DFT results

PtNiSi2 in Pmc21, (010) surface, 5.9 Å film | PBE | work function 4.74 eV
TiMoCo in Ima2, (010) surface, 11.7 Å film | r²SCAN | work function 3.61 eV
FeCo3 in P4/mmm, #123, (110) face, 7.1 Å thick | PBE | work function 4.53 eV
ordered W0.5Mo0.5Te2 in Pmn21, #31, atomically thin sheet, 3-layer slab | r²SCAN | work function 4.55 eV
MnReGe2 in P21, #4, (001) face, 9.6 Å thick | r²SCAN (remark: doubtful) | work function 4.77 eV
Ti2CSi in Imm2, #44, (100) face, 8.8 Å thick | LDA | work function 4.09 eV
Mg4GaBi in R-3m, (11-20) surface, 7.0 Å film | PBEsol | work function 3.89 eV
SrMn2P2 in P-3m1, #164, (11-20) face, 7.5 Å thick | r²SCAN (remark: doubtful) | work function 3.13 eV